{"formula": "MoAl intermetallic", "sg": "Cmmm, orthorhombic", "case": "+4.5% strain applied along the [100] axis", "xc": "GGA-PBEsol", "density of states within about 0.2 eV of the Fermi level [states/eV per atom]": 0.642, "uniaxial stress, positive in tension [GPa]": 6.375}
{"formula": "Ge3O8Si", "sg": "Cmmm, orthorhombic", "case": "ε_biax = +0.5% in the (001) plane", "xc": "TASK", "calculated smallest direct gap [eV]": 3.876}
{"formula": "15R-carborundum", "case": "+1% [0001] uniaxial strain, lateral dimensions fixed", "xc": "WC", "hole mass (harmonic mean over directions) [m_e]": 0.716, "observed": "unstrained SiC (α, hexagonal, P63mc): hole mass = 1 m_e"}
{"formula": "SSeTi", "sg": "P-3m1, trigonal", "xc": "PBE+D3(BJ)", "density [g/cm³]": 4.461, "mean distance to the nearest neighbour [Å]": 2.468, "lattice constant a [Å]": 3.381, "lattice constant c [Å]": 11.95, "mean distance from the Ti site to its 6 nearest neighbours [Å]": 2.495}